First-principles data

| crystal | symmetry | system | method | remark | result |
|---|---|---|---|---|---|
| amorphous Ga-Zn-O with Ga:Zn = 1:2 | - | Zn atom (bonded to 4 O at 1.94 to 2.02 Å) (the highest in coupling of 3 such), quenched structure 2, no defects | LAK on r2SCAN geometries | such values missed their lab check; a learned potential made the glass | quadrupole coupling C_Q of ⁶⁷Zn 20.6 MHz |
| gaseous SiCl4(PMe3) | - | name: tetrachloro(trimethylphosphine)silicon | binary-encounter-Bethe (BEB) theory on Hartree-Fock orbitals with an ωB97M-V threshold | not checked against measurements | electron-impact ionization rate coefficient (Maxwellian electrons, kT = 2 eV) 4.9e-16 m³/s; electron-impact ionization rate coefficient (Maxwellian electrons, kT = 3 eV) 4.5e-15 m³/s; electron-impact ionization rate coefficient (Maxwellian electrons, kT = 5 eV) 3.2e-14 m³/s; electron-impact ionization rate coefficient (Maxwellian electrons, kT = 10 eV) 1.8e-13 m³/s |
| reaction Ru(dmbd)(CO)* → Ru(dmbd)* + CO* on Al-terminated RuAl(100) | - | dmbd: 2,3-dimethylbutadiene | harmonic transition-state theory on r2SCAN+rVV10//rev-vdW-DF2 | the same calculation in rev-vdW-DF2 missed its lab check on barriers | log10 of the forward rate constant in s⁻¹ (200 °C) -9.2; log10 of the forward rate constant in s⁻¹ (300 °C) -5.3; log10 of the forward rate constant in s⁻¹ (400 °C) -2.5; log10 of the backward rate constant in s⁻¹ (300 °C, per site at unit coverages) 8.6 |
| gaseous Cu(acac)(NH3)⁺ | - | doublet, cation of: (acetylacetonato)(ammine)copper | ωB97X-D3(BJ) | - | Hirshfeld charge on the Cu atom 0.72 e; Hirshfeld charge on the acetylacetonato ligand -0.03 e; Hirshfeld charge on the ammine ligand 0.30 e; Hirshfeld spin population on the Cu atom 0.64; Hirshfeld spin population on the acetylacetonato ligand 0.33; Hirshfeld spin population on the ammine ligand 0.03 |
| slab model of the tetragonal HfO$_{2}$ (101) surface (P42/nmc, free-standing, 6 cation layers) | - | indexed on a 3.6 × 3.6 × 5.2 Å cell, bare, doped with 1 Al for Hf and 1 interstitial H per 45 Å² cell, dopants in the outermost cation layer | one-shot HSE06 on r2SCAN+rVV10 orbitals and geometries | not checked against measurements; includes the doped film's leaving its phase | solution energy (taking up corundum and H2O and giving off monoclinic HfO2) -1.437 eV per Al |
| gaseous Ru(CO)(PMe3) | - | name: carbonyl(trimethylphosphine)ruthenium | ωB97M-V without VV10//ωB97X-D3(BJ) | not checked against measurements; a ground state's spin is unsure | mean static electronic polarizability 19.3 Å³ |
| P42/mnm phase of SnO$_{2}$ containing 1.1×10²¹ niobium atoms per cm³ in place of 4.17% of its tin atoms | - | periodically doped with neutral impurities, r2SCAN cell parameters from before doping, excluding SOC | LAK on r2SCAN geometries | not checked against measurements; dopant states pin the Fermi level, so the carrier count is an estimate | Fermi level above the conduction band edge 0.317 eV |
| gas-phase reaction Y(NEt2)3 + NH3 → Y(NH2)(NEt2)2 + HNEt2 | - | - | PBE0-D3(BJ) | - | magnitude of the transition state's imaginary frequency 1250 cm-1; N-H distance in the transition state (breaking bond) 1.275 Å; Y-N distance in the transition state (breaking bond) 2.364 Å; N-H distance in the transition state (forming bond) 1.364 Å; Y-N distance in the transition state (forming bond) 2.373 Å |
| amorphous oxide with a metal composition of In:Ga:Zn = 2:1:3 | - | O atom (bonded to 1 In and 2 Zn; 3.02 Å from the defect) at interstitial H (charge -1; as H on metal; nearest metals Zn at 1.7 Å, In at 2.0 Å, Zn at 3.0 Å, In at 3.0 Å and Zn at 3.5 Å) | LAK on r2SCAN geometries | such values missed their lab check; a learned potential made the glass; usually not the lowest form at this charge | quadrupole coupling C_Q of ¹⁷O 3.23 MHz |
| orthorhombic IrSi | Pnma | randomly placed Si vacancies, concentration 24% on the silicon sublattice, 12.0 per 100 sites overall | GGA-PBEsol | a cell changed shape, which a film might not allow | typical distance from Si to the nearest Si 2.65 Å; typical distance from Si to the nearest Ir 2.37 Å; typical distance from Ir to the nearest Ir 2.80 Å |
| hydroxylated alpha-Al$_{2}$O$_{3}$ (0001) carrying 15.3 × 10¹⁴ bridging OH/cm² | - | band of the O-H stretch of weakly hydrogen-bonded OH bonded to two Al (3 modes per cell) at the reacting site after the step O-H* + MoCl5 → O-MoCl4* + HCl, in-plane cell area of 1.4 nm² | rev-vdW-DF2 | the product may have lower forms | mean length of the stretching bonds 0.976 Å |
| intermediate of the gas-phase ligand exchange Al(CH3CH(CH3)O)(CH3)2 + AlH3 → AlH(CH3)2 + AlH2(CH3CH(CH3)O) | - | spin multiplicity 1, containing both the breaking and the forming bonds | r2SCAN-D4//ωB97X-D3(BJ) | not checked against measurements | enthalpy at 298 K relative to the separated reactants -198.4 kJ/mol |
| F dopant at the O site of amorphous In-Ga-O with cation ratio In:Ga = 2:1 | - | at an O site originally bonded to Ga at 1.85 Å, In at 2.17 Å, In at 2.18 Å, Ga at 2.23 Å, Fermi level at the conduction band minimum, against ½F2 and ½O2 | HSE06 (relaxed in HSE06) | a learned potential made the glass; not checked against measurements; one site in one model | formation energy (charge +1) -0.70 eV; formation energy (charge -1) 0.98 eV |
| the gas-phase reaction Nb(SiH3)F4 → NbF4 + SiH3 | - | - | a collision-limit estimate on PBE0-D3(BJ) | not checked against measurements | log10 of an upper bound on the high-pressure rate constant in s⁻¹ (200 °C) -1.3; log10 of an upper bound on the high-pressure rate constant in s⁻¹ (300 °C) 2.0; log10 of an upper bound on the high-pressure rate constant in s⁻¹ (400 °C) 4.2 |
| gaseous Ir(OH)⁺ | - | quartet, cation of: hydroxoiridium | ωB97X-D3(BJ) | - | Hirshfeld charge on the Ir atom 0.92 e; Hirshfeld charge on the hydroxo ligand 0.08 e; Hirshfeld spin population on the Ir atom 2.62; Hirshfeld spin population on the hydroxo ligand 0.38 |
| the gas-phase dissociative ionization e⁻ + SnMe3I → SnMe3⁺ + I + 2 e⁻ | - | - | PBE0-D3(BJ)//ωB97X-D3(BJ) | not checked against measurements | thermochemical threshold energy at 0 K 9.37 eV |
| gas-phase ion-pair formation e⁻ + Ta(NEtMe) → Ta⁻ + NEtMe⁺ (rearranged) + e⁻ | - | - | ωB97M-V//ωB97X-D3(BJ) | not checked against measurements; an atom's spin-orbit lowering may be too small | thermochemical threshold energy at 0 K 8.78 eV |
| cubic C | Fd-3m | Ga on C's site at the intrinsic stacking fault on (111), q = -1 | r2SCAN (VASP) | - | Bader charge of Ga (on the site nearest the fault plane) 1.3 e; shortest Ga-C distance (on the site nearest the fault plane) 1.792 Å; displacement of Ga off its site (on the site nearest the fault plane) 0.01 Å; Bader charge of Ga (far from the fault) 1.3 e; shortest Ga-C distance (far from the fault) 1.780 Å; displacement of Ga off its site (far from the fault) 0.00 Å |
| reaction Ta(N(CH3)2)2(NH3)* → Ta(HN(CH3)2)(N(CH3)2)(NH2)* on N-terminated ε-TaN(10-11) | - | - | harmonic transition-state theory on RPBE//rev-vdW-DF2 | - | log10 of the forward rate constant in s⁻¹ (200 °C) 5.7; log10 of the forward rate constant in s⁻¹ (300 °C) 7.1; log10 of the forward rate constant in s⁻¹ (400 °C) 8.1; log10 of the backward rate constant in s⁻¹ (300 °C) 5.6 |
| gaseous Pt(CO)2(NH3)⁻ | - | doublet, in loosely held pieces, anion of: amminedicarbonylplatinum | ωB97X-D3(BJ) | - | shortest Pt-C distance 1.884 Å; Pt-N distance 3.596 Å |
| reaction AlCpCl* → Al(Cp)* + Cl* on Al/Co-terminated CoAl(110) | - | - | optB88-vdW//rev-vdW-DF2 | the same calculation in rev-vdW-DF2 missed its lab check | activation barrier from the adsorbed reactant 0.89 eV |
| bare Mo(110) | - | reaction Ru(tmm)(CO)3 → C7H5O3Ru* + H* (by C-H scission; Ru(tmm)(CO)3 = tricarbonyl(trimethylenemethane)ruthenium) at a full inhibitor layer of (dimethylamino)trimethylsilane (bound by SiMe3(NMe2) → SiC5H14N* + ½ H2; 2.0 per nm²), 1.54 nm² cell | optB88-vdW//r2SCAN+rVV10 | not checked against measurements; the top may be a constrained point on the way into the layer | transition-state energy (relative to the separated reactants) 0.20 eV; shift of the transition-state energy by the inhibitor (inhibited less uninhibited surface, each at its best site) 4.48 eV |
| amorphous HfO2 with 6.7 OH per nm² | - | reaction [C6H6N]* + HfI4 → I* + [C6H6N]HfI3 at a full inhibitor layer of aniline (bound by aniline + OH* → C6H6N* + H2O; 4.2 per nm²), 1.19 nm² cell, gas at 10 Pa | transition-state theory on r2SCAN+rVV10 | not checked against measurements; one patch of a glass that a learned potential made; with estimated vibrations | Arrhenius activation energy of desorption of the gaseous product (250 °C) 0.81 eV; log10 of the prefactor of desorption of the gaseous product in s⁻¹ (250 °C) 19.7; log10 of the rate constant of desorption of the gaseous product in s⁻¹ (250 °C) 11.9 |
| crystalline Ge(001) with a nitrided GeO$_{2}$ overlayer | - | N atom (bonded to 3 Ge at 1.84 to 1.89 Å; 0.7 Å into the amorphous GeO2 from the interface) in a stack | PBEsol ΔSCF on HSE06 geometries | atoms' shifts narrowly missed their lab check; one small model of the interface | core-level N 1s binding energy (from the valence band maximum of Ge, calibrated to one measured line) 398.00 eV |